{"compound": "adsorbate-free buckled-dimer Si(100)-p(2×2) surface", "system": "one impact of a neutral 12 eV H atom, incident along the normal, aimed at a point 0.1 Å from the middle of the widest gap between the top atoms, on a line that passes 2.00 Å from Si 1.4 Å below the top and 0.10 Å from Si 2.7 Å below the top, slab at 0 K, depths below the host's highest atom, negative above it", "method": "r²SCAN molecular dynamics", "remark": "one trajectory, not a mean", "change in potential energy ΔU at t = 0.2 fs [eV]": -0.17, "change in potential energy ΔU at t = 1.5 fs [eV]": -0.23, "change in potential energy ΔU at t = 2.8 fs [eV]": -0.37, "change in potential energy ΔU at t = 4.1 fs [eV]": -0.58, "change in potential energy ΔU at t = 5.4 fs [eV]": 3.80, "change in potential energy ΔU at t = 6.4 fs [eV]": 11.25}
{"compound": "a-InGaZnO (In:Ga:Zn = 3:1:1)", "system": "nearest metal to an H on metal at an O vacancy holding one H (charge +1)", "method": "r²SCAN ΔSCF", "remark": "not checked against measurements; a learned potential made the glass; without the cell's charged background, about 0.2 eV higher per unit of positive charge; some sites include a lasting rearrangement of the glass", "In 3d XPS binding-energy shift from the element's average in the defect-free film (mean over 5 In-occupied sites) [eV]": 0.11, "lowest In 3d binding energy shift among 5 In sites with respect to the In average in the defect-free film [eV]": -0.16, "shift in In 3d core-electron binding energy (ΔCEBE) from the In average of the film without defects, maximum of 5 indium sites [eV]": 0.29}
{"compound": "monoclinic Ga2O3", "system": "carbon atom occupying an oxygen lattice site, on O bonded to 3 Ga at 1.91 Å on average, magnetization 1 μB per cell at charge +3 and 0 μB per cell at charge +2, not the lowest-energy form at charge +2", "method": "hybrid DFT (HSE06)", "remark": "it has rearranged away from the named sites; one charge is never the lowest (negative U)", "triple donor level (3+/2+) above Ev [eV]": 2.48, "triple donor level (3+/2+) below Ec [eV]": 1.73}
{"compound": "initially bare Si0.5Ge0.5(100), with buckled dimers (p(2×2)), after adsorbing 0.8 HCl per nm²", "system": "removal of one surface atom as SiCl(g), periodic surface cell, 1.23 nm² in area", "method": "RPBE//r²SCAN+rVV10", "remark": "not checked against measurements; an upper bound; one random arrangement of the alloy", "ΔE_removal at the most favorable site found, with any ligands drawn from the surface [eV]": 4.53}
{"compound": "the gas-phase reaction BeMe2 → BeMe + Me", "method": "CCSD(T)//PBE0-D3(BJ)", "remark": "not checked against measurements", "DH_298 (bond dissociation enthalpy) [kJ/mol]": 388.3}
{"compound": "gas-phase reaction P(NEt2)3 → P(NHEt)(NEt2)2 + C2H4", "method": "CCSD(T)//PBE0-D3(BJ)", "remark": "not checked against measurements", "reaction enthalpy at 298 K [kJ/mol]": 72.1}
{"compound": "non-crystalline InGaZnO4", "system": "defect-free, melt-quenched sample 2", "method": "r²SCAN ΔSCF", "remark": "such values missed their lab check; a learned potential made the glass", "change in the average core-level separation Eb(O 1s) − Eb(In 3d) compared with the In2O3 crystal [eV]": 0.00, "shift in the mean binding-energy separation (O 1s minus Ga 2p) with respect to crystalline β-Ga2O3 [eV]": -0.45, "change in the average core-level separation Eb(O 1s) − Eb(Zn 2p) compared with the ZnO crystal [eV]": -0.53}
{"compound": "sinoite (Si2N2O)", "system": "boron atom occupying a silicon lattice site next to hydrogen in an interstitial position, -1 charge state, S = 1/2, symmetry close to C1", "method": "DD-PBE0 on HSE06 geometries", "remark": "this charge is never the stable one", "net spin magnetization summed over all B sites [electrons]": 0.00, "net spin magnetization summed over all H sites [electrons]": 0.86, "net spin magnetization summed over all N sites [electrons]": 0.08, "net spin magnetization summed over all O sites [electrons]": 0.06, "net spin magnetization summed over all Si sites [electrons]": 0.00}
{"compound": "As_2O≡Ga• centre near the interface of Al2O3 on Ga-terminated GaAs(001)", "system": "0.8 Å into the GaAs from interface 1, the upper cation-terminated (001) face of GaAs against Al2O3, total charge 0, reaction: Ga-H + H′2 → Ga-H′ + HH′", "method": "RPBE", "remark": "one path at one site in one model; a doubtful saddle; no saddle lies above both ends; not checked against measurements", "barrier height for the reverse reaction [eV]": 0.96}
{"compound": "isolated neutral Br–Tc atom pair", "system": "lowest-lying state found, classical elastic scattering, repulsive part of the interaction, vs. relative kinetic energy", "method": "scalar-relativistic PBE0", "remark": "not checked against measurements", "transport cross section at 100 eV [Å²]": 4.63, "transport cross section at 300 eV [Å²]": 2.95, "transport cross section at 1000 eV [Å²]": 1.59, "transport cross section at 3000 eV [Å²]": 0.835}
{"compound": "zinc-blende ZnSe", "system": "phosphorus atom occupying a selenium lattice site", "method": "DD-RSH-CAM", "remark": "a lower state may be missing; this method missed its lab check on levels", "zero-phonon line for electron capture in charge state 0 [eV]": 2.34, "reorganization energy for electron capture by the q = 0 defect [eV]": 0.42, "mean energy of the phonons coupled to electron capture by a center of charge 0 [meV]": 28, "lower limit of the Huang-Rhys parameter for electron capture at q = 0": 15.1, "configuration-coordinate crossing-point barrier for electron capture by the 0 charge state [eV]": 2.17, "photoluminescence peak energy for radiative recombination of a conduction-band electron with the defect in charge state 0 [eV]": 1.92}
{"compound": "AbA BcB AbA CaC AcA polytype of 5-layer WS2", "system": "sites labeled bottom to top, uppercase for anions and lowercase for cations", "method": "optB86b-vdW", "remark": "not checked against measurements", "lattice constant (fixed at the monolayer value) [Å]": 3.168, "binding energy per interface between layers [meV Å⁻²]": 25.18, "potential step (top vacuum minus bottom vacuum) [mV]": 57.7, "out-of-plane dipole moment per unit area P_2D (positive upward) [pC/m]": 0.511}
{"compound": "amorphous In-Zn oxide (In:Zn = 2:1)", "system": "O atom (bonded to 3 In and 1 Zn; 3.63 Å from the defect) at interstitial H (charge -1; as a hydroxyl; nearest metals Zn at 2.2 Å, In at 2.6 Å, Zn at 2.9 Å, In at 3.1 Å and In at 3.1 Å)", "method": "LAK on r²SCAN geometries", "remark": "such values missed their lab check; a learned potential made the glass; the structure isn't a minimum in HSE06; it may ionize in a larger cell; metals trap two of the electrons, and in HSE06 such forms are almost never as stable as charge +1; includes a lasting rearrangement of the glass", "¹⁷O quadrupolar coupling constant C_Q [MHz]": 0.60}
{"compound": "sublimation of 1/2 mol of solid Ga2Cl4H2 to give 1 mol of gaseous GaCl2H", "system": "molecular crystal, space group C2/c, Z = 2 in the primitive cell", "method": "r²SCAN+rVV10//rev-vdW-DF2", "remark": "the same calculation in rev-vdW-DF2 missed its lab check on differences between like compounds", "ΔE_sub (static, no vibrations) [kJ/mol]": 99.1, "sublimation enthalpy ΔH_sub at 298 K [kJ/mol]": 93.7}
{"compound": "clean Pt(111) surface", "system": "MoO2Cl2 adsorbed on a full inhibitor layer of bis(dimethylamino)dimethylsilane (bound by SiMe2(NMe2)2 → SiC6H17N2* + ½ H2; 1.2 per nm²), less one molecule per cell,, 1.67 nm² of surface per supercell", "method": "transition-state theory on rev-vdW-DF2//r²SCAN+rVV10", "remark": "not checked against measurements; with estimated vibrations", "Ea(molecular desorption, 400 °C) in the Arrhenius rate law [eV]": 1.01, "log10 of the rate constant for non-dissociative desorption in s⁻¹ at 250 °C": 7.6, "log10 of the rate constant for non-dissociative desorption in s⁻¹ at 400 °C": 9.8, "log10 of the rate constant for non-dissociative desorption in s⁻¹ at 550 °C": 11.2}
{"compound": "gas-phase reaction YCl2(hmds) → YCl2 + hmds", "system": "hmds: bis(trimethylsilyl)amido", "method": "a collision-limit estimate on r²SCAN-D4//PBE0-D3(BJ)", "remark": "not checked against measurements", "log10(k∞,max/s⁻¹) at 200 °C": -31.7, "log10(k∞,max/s⁻¹) at 300 °C": -22.4, "log10(k∞,max/s⁻¹) at 400 °C": -15.9}
{"compound": "free-standing (011) slab of antipolar orthorhombic (Pbca) ZrO2 with 8 cation layers", "system": "pristine surface, indexed using lattice parameters 10.1, 5.3 and 5.1 Å", "method": "r²SCAN+rVV10", "remark": "not checked against measurements", "average bond length in cation layer 1 from the surface (averaged over both surfaces) [Å]": 2.047, "average bond length in cation layer 2 from the surface (averaged over both surfaces) [Å]": 2.146, "average bond length in cation layer 3 from the surface (averaged over both surfaces) [Å]": 2.156, "average bond length in cation layer 4 from the surface (averaged over both surfaces) [Å]": 2.152}
{"compound": "Mo_3 cluster on the clean GaAs(110) surface", "system": "most stable isomer identified, with any surface reaction", "method": "r²SCAN+rVV10", "remark": "it reacts with the surface, and a lower structure may well be missing", "minimum Mo–Mo distance within the cluster [Å]": 2.20, "shortest distance to a surface Ga atom [Å]": 2.48, "overall charge state of the cluster from Bader charge analysis [e]": 1.44, "total Hirshfeld spin moment of the cluster [Bohr magnetons]": 0.1, "E_adh (vs. isolated cluster at its as-adsorbed geometry, positive if bound) [eV]": 8.29}
{"compound": "Ru(tmm)(CO)3 adsorbed on Ru/Si-terminated CsCl-type RuSi(110) precovered with 2.4 tmm per nm²", "system": "1.7 nm² cell, tmm: trimethylenemethane", "method": "rev-vdW-DF2", "remark": "this method missed its lab check on clean surfaces", "adsorption energy, with more negative values meaning stronger binding [eV]": -0.57, "shift in adsorption energy vs. the clean surface (positive if weaker) [eV]": -0.09}
{"compound": "amorphous Al2O3 surface bearing 7.2 OH groups per nm²", "system": "reaction PhSH → SPh* + H* (by S-H scission; PhSH = benzenethiol), 1.11 nm² supercell, gas pressure 10 Pa", "method": "transition-state theory on r²SCAN+rVV10", "remark": "this method missed its lab check on sticking probabilities; one patch of a glass that a learned potential made; the product can fall back, so it assumes a further step that takes 1 s; the slab has a lower form; with estimated vibrations", "log₁₀ of the net reaction rate per surface site (s⁻¹) at 150 °C, side reactions ignored": -5.3, "log₁₀ of the net reaction rate per surface site (s⁻¹) at 250 °C, side reactions ignored": -7.2, "log₁₀ of the net reaction rate per surface site (s⁻¹) at 350 °C, side reactions ignored": -8.5, "log₁₀ of the net reaction rate per surface site (s⁻¹) at 450 °C, side reactions ignored": -9.5}
{"compound": "vacant O site in amorphous In–Ga–Zn oxide (In:Ga:Zn = 1:2:1)", "system": "171-atom cell, configuration 8, Fermi energy at the conduction band edge, ½O2 reference", "method": "HISS", "remark": "a learned potential made the glass; not checked against measurements; corrected for the glass's own relaxation", "E_f + Em (lowest formation energy, long-range migration barrier), q = +2 [eV]": 5.10}
{"compound": "RP-type layered perovskite Sr4Ti3O10", "system": "(001) film at +2% biaxial strain, space group Aea2, the ideal Ruddlesden-Popper cell's axes a ≤ b", "method": "DFT (PBEsol)", "remark": "not checked against measurements", "lattice constant a [Å]": 3.964, "lattice parameter b [Å]": 3.964, "c [Å]": 27.605, "V/f.u. [Å³]": 216.91, "average inter-octahedral bond angle at the shared anions [°]": 171.8}
{"compound": "Ru at the coincidence interface of Cu(111) with two sheets of graphene", "system": "one solute atom per 0.66 nm², matched at 12:13 surface cells, rotated by 16.1°, graphene strained by -1.5% and -1.5%", "method": "r²SCAN+rVV10", "remark": "not checked against measurements; an idealized interface, with no sites tried inside the graphene", "free-surface segregation energy from a substitutional site in bulk Cu (negative if bound) (solute on the graphene fracture surface) [eV]": 4.44}
{"compound": "aqueous-phase HF attack cleaving the Zr–N linkage of the Zr(OH)3-NH2 cluster representing an oxidized zirconium nitride surface", "system": "3 additional explicit H₂O, etchant at 1 mol L⁻¹, path starting with binding of the new group at the metal center", "method": "LC-ωPBE-D3(BJ)/SMD//B3LYP-D4", "remark": "this method missed its lab check; includes the metal's uptake of water; the metal may hold too few waters", "Gibbs free energy of the reactant complex relative to the separated reactants at 25 °C [kJ/mol]": -111.6, "Gibbs free energy change at 25 °C from the separated reactants to transition state 1 (Zr-F bond-forming step) [kJ/mol]": -69.8, "intermediate free energy referenced to the free reactants (bond not yet broken, entering group other than water bonded to the metal, 25 °C) [kJ/mol]": -144.6, "relative free energy of TS2 at 25 °C (Zr-N cleavage, separated reactants taken as zero) [kJ/mol]": -93.7, "free energy of the product complex with respect to the isolated reactants at 25 °C [kJ/mol]": -134.3}